Simulation summary

PBEsol predicts that cesium gold fluoride (CsAuF$_4$) (P4/mmm) has an energy of formation of -1.7 eV/atom.

MACE-MPA-0 (machine-learned potential) predicts that lutetium bismuth oxide (LuBiO$_4$) (I4$_1$/a) has an energy of formation of -2.2 eV/atom.

PBEsol predicts that Cu$_5$Sn intermetallic (Cmmm) has an energy of formation of 0.0 eV/atom.

LDA gives SnSiAs2 (I-42d) an energy of formation of 0.1 eV/atom.

MACE-MPA-0+D3(BJ) (machine-learned potential) predicts that CO$_2$ (P4$_2$/mnm) (remark: doubtful: it relaxed to a cell whose proportions differ from the given one's by over 8%) has an energy of formation of -1.5 eV/atom.

rMS-RPBEl gives ZrPdAg intermetallic (I4mm) an energy of formation of -0.5 eV/atom.

PBEsol predicts that BCCr$_4$ (I422) has an energy of formation of -0.2 eV/atom.

rev-vdW-DF2 predicts that Pb$_5$Sn$_3$ intermetallic (P4/mmm) has an energy of formation of 0.0 eV/atom.

PBEsol gives CoGePdSi$_3$ (R3m) an energy of formation of -0.4 eV/atom.

MACE-MPA-0+D3(BJ) (machine-learned potential) gives Cd$_3$Se$_2$Te$_3$Zn$_2$ (R3m) an energy of formation of -0.5 eV/atom.

HSE06 predicts that lithium niobium nitride (Li$_7$Nb$_{12}$N$_{24}$) (P-1) has an energy of formation of -0.5 eV/atom.

revTPSS gives Sc$_2$IrCo intermetallic (P4/mmm) an energy of formation of -0.7 eV/atom.